RPBE//rev-vdW-DF2 predicts that H loss from adsorbed Mo(NH2)(PF3) to give Mo(NH)(PF3)* and H* on β-Mo2N(001) with Mo/N termination has a forward activation barrier from the adsorbed reactant of 1.58 eV. DFT (r2SCAN) gives an O atom (of a hydroxyl; neighbours Ga at 1.89 Å (which has 5 O), In at 2.27 Å (5 O); H at 0.973 Å; 0.97 Å from the defect) at interstitial H (charge -1; as a hydroxyl; nearest metals Ga at 2.4 Å, Ga at 2.5 Å, In at 2.6 Å, In at 2.7 Å and Zn at 3.2 Å) in amorphous mixed oxide of indium, gallium and zinc in the atomic proportions 3:1:2 (remark: such values missed their lab check; a learned potential made the glass; it may ionize in a larger cell; metals trap two of the electrons, and in HSE06 such forms are almost never as stable as charge +1) a C_Q(¹⁷O) of 6.95 MHz and a quadrupole asymmetry parameter η of 0.73.